| Crystal | System | Functional | Remark | Energy relative to AbbA BaC stacking [meV per unit cell] | Interlayer spacing between the facing atomic planes [Å] | Electrostatic potential step (vacuum above minus below) [mV] |
|---|---|---|---|---|---|---|
| a bilayer of ZrSSe (Se-Zr-S from the bottom) on GaSe with its upper layer shifted 7/12 of the cell's long diagonal from AbbA AcB stacking | sites lettered from the bottom, anions in capitals, strained to a common lattice, AbbA BaC is at 1/3 | r2SCAN+rVV10 | not checked against measurements | -2.28 | 3.243 | -23.4 |
| antiparallel bilayer of MgBr2 on GaSe midway between AbbA BaC and AbbA CbA stacking | stacking sequence read from the bottom up, capital letters denote anions, lattice-matched by strain | LDA | not checked against measurements | 10.99 | 3.284 | 112.0 |